First-principles data

| formula | space group | functional | ionisation energy by HSE06 [eV] | electron affinity by HSE06 at the most stable face [eV] |
|---|---|---|---|---|
| calcium hexafluoroarsenate(001) | P-4m2 | HSE06, as a correction to r2SCAN+rVV10 | 12.19 | 3.98 |